HSE06 predicts that monoclinic potassium hexabromotitanate (P2_1/c) has a theoretical min. direct gap of 2.75 eV.
HSE06 predicts that orthorhombic BiLuO3 (Pnma) has a theoretical min. direct gap of 3.97 eV.
HSE06 gives rhombohedral F3Pb (R-3) a theoretical min. direct gap of 5.19 eV.
HSE06 predicts that TlInSi2Se6 (Fdd2) has a theoretical min. direct gap of 2.72 eV.